Calculated properties

At the r2SCANh level, CuBe$_{11}$Se$_{12}$ (Fdd2, #43) shows a calculated band gap of 0.45 eV.

At the r2SCANh level, W$_4$Te$_{11}$SeO$_{48}$ (P-1, #2) shows a calculated band gap of 3.12 eV.